First-principles data

PBEsol predicts that a free-standing 2D crystal of Ta$_3$Br$_4$Cl$_4$ (remark: doubtful: the cell and its end members may not have kept one structure) has a mixing energy relative to isostructural Ta$_3$Br$_8$ and Ta$_3$Cl$_8$ sheets of 0.242 meV/atom.